Simulation summary

monoclinic aluminum hafnium nitride (AlHf3N5) in Pm, no. 6 by r2SCAN => ΔEf -1.72 eV/atom
triclinic bismuth ruthenium tantalum oxide (BiRuTaO7) in P-1, no. 2 by r2SCAN+rVV10 => ΔEf -1.78 eV/atom
hexagonal iron gallium aluminum oxide (FeGa2AlO6) in P-6m2, no. 187 by r2SCAN+U => total magnetic moment per atom 0.00 μB/atom
Cu2CoSn in Fm-3m by r2SCAN => largest atomic magnetic moment 1.86 μB, saturation magnetic polarisation Js 0.00 T, absolute DOS spin polarization at EF 0.00 %, ferromagnetic stabilization energy relative to the lowest competing magnetic order -28 meV per magnetic atom
orthorhombic nickel indium oxide (NiIn2O5) in Cmcm, no. 63 by r2SCAN+U => computed minimum direct energy gap 1.19 eV
Bi3GaTe6 in P21/c by r2SCAN+rVV10 => cell volume per atom 34.8 Å³ per atom
BiCu4O4 in P-1 by r2SCAN+rVV10 => ΔEf -0.75 eV/atom
monoclinic TiMnCaSrO6 in Pc, no. 7 by r2SCAN => ΔEf -3.04 eV/atom
orthorhombic tantalum niobium telluride (TaNb2Te5) in Pnma, no. 62 by r2SCAN+rVV10 => mass density 8.04 g/cc, E_hull (compound itself excluded from the hull) 10 meV atom⁻¹, cohesion energy 4.80 eV/atom, total density of states (TDOS) at EF 0.55 per eV per atom
hexagonal sodium iron platinum oxide (NaFe3Pt2O9) in P63/mcm, no. 193 by r2SCAN+U, by a search for non-collinear orders => total magnetic moment allowing for noncollinear order 0.00 μB per formula unit
monoclinic sodium titanium vanadium nitride (NaTiVN3) in Pc, no. 7 by r2SCAN => G-modulus 99 GPa, E 240 GPa
tetragonal Ni-Pd compound Ni2Pd3 in P4/nmm, no. 129 by PBEsol => total magnetic moment per atom 0.49 μB/atom